Calculated properties

compound  symmetry  system  theory  remark  result  expt.
trigonal Pb3SeTe2  P-3m1, No. 164  -  optB88-vdW  doubtful: it includes the strain energy of another functional's geometry  formation energy -0.47 eV per atom  -
orthorhombic MgAlGaO4  Imma, No. 74  -  evGW0@r²SCAN  -  calculated band gap 6.41 eV  -
Y3As2Bi  P-3m1  -  DFT (r2SCAN)  -  formation energy -1.58 eV per atom  -
tetragonal TiPtAu2  P4/mmm, No. 123  -  hybrid DFT (HSE06)  without LO-TO splitting  highest zone-center phonon frequency 217 cm⁻¹  -
L12 titanium trialuminide  Pm-3m, No. 221  +0.5% isotropic strain within the (001) plane  PET-MAD-S 1.6 (machine-learned potential)  -  volume 15.6 Å³ per atom  -
monoclinic Ti3NbAl4  Pm, No. 6  -  hybrid DFT (HSE06)  -  calculated band gap 0.00 eV  -
tetragonal BeCu2Cl4  I-42m, No. 121  at p = 4 GPa  HSE03  -  calculated smallest direct gap 3.899 eV  -
stannite copper cadmium tin sulphide  I-42m, No. 121  -  DFT (r2SCAN)  -  lattice constant a 5.582 Å; lattice constant c 10.88 Å; density 4.765 g/cm³; mean distance to the nearest neighbour 2.356 Å; shortest distance from Cd to its first shell of neighbours 2.544 Å; longest distance from Cd to its first shell of neighbours 2.544 Å  a = 5.581 Å (tetragonal), density = 4.75 g/cm³ (tetragonal, experimental)
trigonal Cu2In2Sn  P-3m1, No. 164  -  DFT (PBEsol)  -  lowest optical phonon at the zone centre (negative if imaginary) 60.30 cm⁻¹  -
monoclinic EuSrSb2As2  Pm, No. 6  -  PBEsol+SOC  -  net magnetic moment 1.11 μB per atom  -
monoclinic Ti3Se2S4  C2/m, No. 12  -  r²SCAN+D3(BJ)  -  lowest optical phonon at the zone centre (negative if imaginary) 99.56 cm⁻¹  -
rhombohedral Eu4MgSe2Te3  R3m, No. 160  -  MACE-MPA-0 (machine-learned potential)  -  volume 30.8 Å³ per atom  -
orthorhombic Ti3TaNb2Mo3Al3  Cmm2, No. 35  -  GAM  -  formation energy -0.28 eV per atom  -
tetragonal CaCuRuSi2  I-4m2, No. 119  -  DFT (r2SCAN)  -  volume 16.3 Å³ per atom  -
tetragonal Ta5Cr  P4/mmm, No. 123  -  PET-OMat-S (machine-learned potential)  without LO-TO splitting  highest zone-center phonon frequency 229 cm⁻¹  -
Ag3UO4  I4/mmm  -  LDA+U  -  largest spin moment on one atom 1.089 μB  -